[r²SCAN] TiPBr, neutral P-on-Ti antisite in a sheet, 36-atom cell (remark: doubtful): VBM depth below vacuum = 4.84 eV
[GGA-PBE] Ta₂O₅ (Cmmm), (010) facet, film 13.1 angstroms in thickness: VBM depth below vacuum = 5.60 eV